Calculated properties

When tungsten trioxide (WO3) [No. 63] is calculated with r²SCAN, the average electron effective mass is 0.38 m_0. As measured, WO3 (P21/c) has an electron mass of 0.9 m_e (298 K, approximate value).
When rock-salt lithium chloride [No. 225] (+0.8% biaxial strain parallel to (110)) is calculated with rSCAN, the average electron effective mass is 0.47 m_0.
When Mg2Zn2S3Se [P3m1] is calculated with GLLB-SC, the average electron effective mass is 0.23 m_0.
We ran optB88-vdW on HfZrBr8 [No. 3] (remark: doubtful) and found that its average electron effective mass is 5.09 m_0.
When La2NiAlO6 [C2/m] is calculated with optB88-vdW (remark: doubtful: the gap is so narrow that the bands may be inverted), the average electron effective mass is 1.41 m_0.
We ran RPBE on fluorite zirconia (under 6 GPa) and found that its average electron effective mass is 0.78 m_0.
When MgCdHgSe3 [No. 156] ((11-20)-plane biaxial strain: +1.6%, cell clamped out of plane) is calculated with mBJ, the average electron effective mass is 0.15 m_0.
When HfZrSiGeO8 [No. 119] ((001)-plane biaxial strain: +3.6%, cell clamped out of plane) is calculated with PBE (remark: doubtful), the average electron effective mass is 2.29 m_0.
We ran PBEsol+D3 on K4Na4SiGe3As8 [No. 5] ((001)-plane biaxial strain: -3.6%, cell clamped out of plane) and found that its average electron effective mass is 1.06 m_0.
We ran GLLB-SC on HfGeSi2O8 [No. 44] and found that its average electron effective mass is 0.42 m_0.
When Na3LiZn2S4 [No. 44] (under 5 GPa) is calculated with RPBE, the average electron effective mass is 0.25 m_0.
When lithium manganese arsenate (LiMnAsO4) [No. 82] is calculated with mBJ, the average electron effective mass is 0.66 m_0.